Cd6Au [R-3], lattice parameters set to Cd6Cu values; SevenNet-l3i5 (machine-learned potential); bulk modulus B: 67 GPa
Rh5Pt [P-62m], lattice parameters set to Pd5Pt values; PBEsol; bulk modulus B: 209 GPa
V4C3 [R-3m]; MACE-MPA-0 (machine-learned potential); bulk modulus B: 301 GPa
La2Rh3Cd [R-3m]; r2SCAN; bulk modulus B: 108 GPa
Ca2CdO3 [Immm], lattice parameters set to Ca2MgO3 values; HSE06; bulk modulus B: 178 GPa
Pt5InGe [P4/mmm]; PET-OMAD-S (machine-learned potential); bulk modulus B: 203 GPa
ZrCdAl2 [P4/mmm], lattice parameters set to ZrGaAl2 values; PBEsol; bulk modulus B: 143 GPa
TiZnIn2 [P4/mmm]; SevenNet-l3i5 (machine-learned potential); bulk modulus B: 72 GPa